Simulation summary

## FeCo₅Ga₄ [P4/mmm]
DFT-r2SCAN results
lowest antisite pair formation energy: 0.39 eV

## Ag₁₆Sn₇WTe₁₆Se₈ [Pm]
r2SCAN+rVV10 results
crystallographic density D_x: 6.11 g/cm^3
decomposition energy ΔE_d (compound minus competing phases): 105 meV atom⁻¹
cohesive energy per atom: 3.14 eV per atom

## SiS₂ [P2₁/c]
DFT-HSE06 results
computed VBM–CBM gap: 3.97 eV

## LaAu₇Zn₅ [Imm2]
DFT-r2SCAN results
crystallographic density D_x: 13.48 g/cm^3
decomposition energy ΔE_d (compound minus competing phases): 20 meV atom⁻¹
cohesive energy per atom: 3.11 eV per atom
density of states at the Fermi level: 0.34 per eV per atom

## SrLaInO4 [Pmc21]
DFT-r2SCAN results
compression modulus: 127 GPa

## BaSr2SiO5 [I4/mcm]
DFT-r2SCAN results
crystallographic density D_x: 5.22 g/cm^3
decomposition energy ΔE_d (compound minus competing phases): 5 meV atom⁻¹
cohesive energy per atom: 5.94 eV per atom

## Hf4CN2 [C2/m]
DFT-HSE06 results
computed VBM–CBM gap: 0.00 eV

## IrVO₅ [C2/c]
r2SCAN+U results
G-modulus: 47 GPa
Young modulus: 114 GPa

## Hf₂TaSi₂ (201) surface [P4/mbm]
DFT-r2SCAN results
workfunction: 4.34 eV

## Sc₆GaS₄ (130) surface [Cmcm], alternative termination
DFT-PBEsol results
surface formation energy: 1.14 J m⁻²

## YCr2Al20 [Fd-3m]
DFT-r2SCAN results
G-modulus: 57 GPa
Young modulus: 143 GPa

## KLaPdO₃ [C2/m]
DFT-r2SCAN results
magnetic moment: 0.00 μ_B/atom

## CoNi₇Ge₈ [P1̄]
RPBE results
remark: +0.46 eV on another face
N adsorption energy (RPBE): 1.12 eV

## ordered AgIn₀.₅Ga₀.₅Se₂ [I4̄], V_Ag[0]
DFT-r2SCAN results
total magnetic moment change ΔM upon vacancy formation: 0.00 μ_B

## Y₂CdGe₂ (310) surface [P4/mbm]
DFT-r2SCAN results
workfunction: 3.66 eV

## ordered Mg₀.₅Zn₀.₅ [Pmma]
DFT-r2SCAN results
E_f: -0.08 eV per atom
expt.: MgZn (phase not stated): formation enthalpy = -17.6 kJ/mol